Computed values

With hybrid DFT (HSE06), we obtain for a substitutional bismuth impurity at the tungsten site in 2H-WSe₂ in P6₃/mmc a r_min(Bi–Se), charge state q = 0 of 2.70 angstrom, an off-center distance of the Bi dopant, charge state 0 of 0.24 angstrom, a r_min(Bi–Se), charge state q = -1 of 2.71 angstrom, an off-center distance of the Bi dopant, charge state -1 of 0.25 angstrom, a r_min(Bi–Se), charge state q = -2 of 2.74 angstrom and an off-center distance of the Bi dopant, charge state -2 of 0.16 angstrom.